At the r²SCAN level, wurtzite gallium antimonide [P6_3mc] shows a mass density of 5.52 g/cc, an energy above the lowest-energy combination of other phases of 12 meV/atom and a cohesive energy per atom of 2.92 eV atom⁻¹. Experimentally, GaSb (F-43m) has a cohesive energy of 2.96 eV per atom (heats of formation). Experimentally, GaSb (cubic, F-43m) has a density of 5.61 g/cm³. According to r²SCAN, Al2ZnC2 [I-42d] has a mass density of 4.09 g/cc and a cohesive energy per atom of 4.59 eV atom⁻¹. At the optB86b-vdW level, InBiS2 [R-3m] shows a mass density of 6.11 g/cc, an energy above the lowest-energy combination of other phases of 81 meV/atom and a DOS at E_F of 0.01 per eV per atom. At the r²SCAN level, tricopper silicide [Pmmn] shows a mass density of 7.80 g/cc, an energy above the lowest-energy combination of other phases of 12 meV/atom and a DOS at E_F of 0.24 per eV per atom. According to r2SCAN+rVV10, chalcopyrite silver indium sulfide [I-42d] has a mass density of 4.91 g/cc, an energy above the lowest-energy combination of other phases of -10 meV/atom and a cohesive energy per atom of 3.55 eV atom⁻¹. As measured, AgInS2 (I-42d) has a density of 5 g/cm³ (chalcopyrite, low-temperature form). At the GGA-PBEsol level, Pb5GaIn2Tl2 [P4/mmm] shows a mass density of 10.46 g/cc, an energy above the lowest-energy combination of other phases of 21 meV/atom and a DOS at E_F of 0.50 per eV per atom. At the r2SCAN+U level, Co2HgBa3O6 [C2] shows a mass density of 6.47 g/cc. According to r²SCAN, MnHfB4 [Cmmm] has a mass density of 8.74 g/cc, an energy above the lowest-energy combination of other phases of 34 meV/atom, a cohesive energy per atom of 6.40 eV atom⁻¹ and a DOS at E_F of 0.24 per eV per atom. At the r2SCAN+rVV10 level, tin(IV) sulfate [P-3] shows a mass density of 3.73 g/cc, an energy above the lowest-energy combination of other phases of -79 meV/atom and a cohesive energy per atom of 4.45 eV atom⁻¹. At the r²SCAN level, RuV2Si [P4_122] shows a mass density of 7.53 g/cc, an energy above the lowest-energy combination of other phases of 29 meV/atom, a cohesive energy per atom of 5.68 eV atom⁻¹ and a DOS at E_F of 0.61 per eV per atom. At the r²SCAN level, ReMoCaKO8 [P2/c] shows a mass density of 4.67 g/cc, an energy above the lowest-energy combination of other phases of 22 meV/atom and a cohesive energy per atom of 5.62 eV atom⁻¹. At the r²SCAN level, Mn2TiSi [Fm-3m] shows a mass density of 6.47 g/cc and a DOS at E_F of 0.64 per eV per atom. According to r2SCAN+rVV10, In4PdRu3 [Im-3m] has a mass density of 11.00 g/cc, an energy above the lowest-energy combination of other phases of 86 meV/atom, a cohesive energy per atom of 4.57 eV atom⁻¹ and a DOS at E_F of 0.72 per eV per atom. According to r2SCAN+rVV10, KNa3Mg2Si2S8 [P222] has a mass density of 2.36 g/cc and a cohesive energy per atom of 3.94 eV atom⁻¹. At the r2SCAN+rVV10 level, Al2LaN3 [Cmc2_1] shows a mass density of 4.96 g/cc, an energy above the lowest-energy combination of other phases of 48 meV/atom and a cohesive energy per atom of 5.97 eV atom⁻¹. At the r2SCAN+rVV10 level, PtLuN [F-43m] shows a mass density of 14.35 g/cc, an energy above the lowest-energy combination of other phases of 913 meV/atom, a cohesive energy per atom of 5.72 eV atom⁻¹ and a DOS at E_F of 0.23 per eV per atom. According to r2SCAN+rVV10, BiLiCl4 [I4_1/a] has a mass density of 4.24 g/cc, an energy above the lowest-energy combination of other phases of 21 meV/atom and a cohesive energy per atom of 3.06 eV atom⁻¹. At the r²SCAN level, Nd3ON2 [P-3m1] shows a mass density of 7.01 g/cc and an energy above the lowest-energy combination of other phases of 240 meV/atom. At the r2SCAN+U level, MoLuO3 [Pnma] shows a mass density of 8.80 g/cc and an energy above the lowest-energy combination of other phases of 15 meV/atom. According to r²SCAN, Ni3BaO6 [C2/m] has a mass density of 5.23 g/cc, an energy above the lowest-energy combination of other phases of 11 meV/atom and a cohesive energy per atom of 4.81 eV atom⁻¹. At the r2SCAN+D4 level, mercury sulfide [Pnma] shows a mass density of 7.75 g/cc and an energy above the lowest-energy combination of other phases of 23 meV/atom. Experiment gives HgS (red, P3121) a density of 8.09 g/cm³ (298 K). At the r2SCAN+rVV10 level, BaSbSe2F [P2_1] shows a mass density of 5.24 g/cc, an energy above the lowest-energy combination of other phases of 6 meV/atom and a cohesive energy per atom of 4.20 eV atom⁻¹. At the r²SCAN level, Pt2Hf [Fm-3m] shows a mass density of 15.79 g/cc, an energy above the lowest-energy combination of other phases of 373 meV/atom, a cohesive energy per atom of 6.71 eV atom⁻¹ and a DOS at E_F of 0.45 per eV per atom. According to r2SCAN+rVV10, ordered InAs0.25P0.75 [P-43m] has a mass density of 4.98 g/cc, an energy above the lowest-energy combination of other phases of 4 meV/atom and a cohesive energy per atom of 3.39 eV atom⁻¹.